Simulation summary

[DFT (PBEsol)] Ba2MgF6 (I4/mmm): shear modulus (Hill average) = 34.12 GPa, Young's modulus (Hill average) = 87.06 GPa, elastic constant C11 = 132.3 GPa, elastic constant C12 = 33.18 GPa, elastic constant C13 = 44.36 GPa
[SevenNet-0 (machine-learned potential)] LaPd5 (F-43m): shear modulus (Hill average) = 30.31 GPa, Young's modulus (Hill average) = 83.56 GPa, elastic constant C11 = 143.1 GPa, elastic constant C12 = 100.3 GPa, elastic constant C44 = 38.24 GPa, Poisson's ratio (Hill average) = 0.378
[SevenNet-0 (machine-learned potential)] InTlBr6 (R-3): shear modulus (Hill average) = 6.54 GPa, Young's modulus (Hill average) = 14.63 GPa, elastic constant C11 = 10.22 GPa, elastic constant C12 = -0.64 GPa, elastic constant C13 = 6.09 GPa, elastic constant C33 = 29.12 GPa
[DFT (PBEsol)] Na3YCl6 (R-3): shear modulus (Hill average) = 9.48 GPa, Young's modulus (Hill average) = 24.90 GPa, elastic constant C11 = 31.12 GPa, elastic constant C12 = 14.95 GPa, elastic constant C13 = 17.96 GPa
[MACE-MPA-0 (machine-learned potential)] MnRuSi4 (P4/mmm): shear modulus (Hill average) = 107.1 GPa, Young's modulus (Hill average) = 268.7 GPa, elastic constant C11 = 314.1 GPa, elastic constant C12 = 120.2 GPa, elastic constant C13 = 104.0 GPa, elastic constant C33 = 359.0 GPa
[EAM (force field)] PtPdCo3 (Imm2): shear modulus (Hill average) = 56.76 GPa, Young's modulus (Hill average) = 155.9 GPa, Poisson's ratio (Hill average) = 0.374, longitudinal speed of sound in a polycrystal = 4.736 km/s, transverse speed of sound in a polycrystal = 2.127 km/s, elastic Debye temperature = 306.4 K
[MACE-MPA-0 (machine-learned potential)] WIr2Co (Cmcm): shear modulus (Hill average) = 189.6 GPa, Young's modulus (Hill average) = 484.9 GPa, Poisson's ratio (Hill average) = 0.279, longitudinal speed of sound in a polycrystal = 5.716 km/s, transverse speed of sound in a polycrystal = 3.164 km/s, elastic Debye temperature = 438.1 K
[DFT (PBEsol)] BaSrHgSn (F-43m): shear modulus (Hill average) = 20.69 GPa, Young's modulus (Hill average) = 51.13 GPa, elastic constant C11 = 55.45 GPa, elastic constant C12 = 20.62 GPa, elastic constant C44 = 23.22 GPa, Poisson's ratio (Hill average) = 0.236
[PET-OMat-S (machine-learned potential)] CoTiN2 (P3m1): shear modulus (Hill average) = 59.77 GPa, Young's modulus (Hill average) = 164.5 GPa, elastic constant C11 = 343.0 GPa, elastic constant C12 = 163.5 GPa, elastic constant C13 = 149.3 GPa, elastic constant C33 = 384.5 GPa
[DFT (PBEsol)] Mg3CdN2O (P4/mmm): shear modulus (Hill average) = 60.76 GPa, Young's modulus (Hill average) = 155.7 GPa, elastic constant C11 = 215.8 GPa, elastic constant C12 = 50.86 GPa, elastic constant C13 = 62.19 GPa, elastic constant C33 = 303.0 GPa
[MACE-MPA-0 (machine-learned potential)] In6N2P3As (P3m1): shear modulus (Hill average) = 25.80 GPa, Young's modulus (Hill average) = 68.78 GPa, elastic constant C11 = 106.2 GPa, elastic constant C12 = 55.68 GPa, elastic constant C13 = 42.96 GPa, elastic constant C33 = 122.7 GPa
[MACE-MPA-0 (machine-learned potential)] KBa2O6Br (Fm-3m): shear modulus (Hill average) = 36.25 GPa, Young's modulus (Hill average) = 93.15 GPa, elastic constant C11 = 152.3 GPa, elastic constant C12 = 32.16 GPa, elastic constant C44 = 25.52 GPa, Poisson's ratio (Hill average) = 0.285